Simulation summary

| Crystal | Space group | Case | Functional | Result |
|---|---|---|---|---|
| ZrAuIn | F-43m | type: ZrBeSi | the RPA on a second structure type (on r²SCAN's orbitals) | RPA total energy of the ZrBeSi-type polymorph relative to this structure 37 meV per atom |
| ScAuGe | F-43m | type: ZrBeSi | the RPA on a second structure type (on r²SCAN's orbitals) | RPA total energy of the ZrBeSi-type polymorph relative to this structure 85 meV per atom; unsigned energy difference vs. the ZrBeSi-type structure (RPA) 85 meV per atom |
| ScAuSi | F-43m | type: ZrBeSi | the RPA on a second structure type (on r²SCAN's orbitals) | RPA total energy of the ZrBeSi-type polymorph relative to this structure 0.0 meV per atom; unsigned energy difference vs. the ZrBeSi-type structure (RPA) 0.0 meV per atom |
| ZrNH | F-43m | type: ZrBeSi | the RPA on a second structure type (on r²SCAN's orbitals) | RPA total energy of the ZrBeSi-type polymorph relative to this structure 14 meV per atom |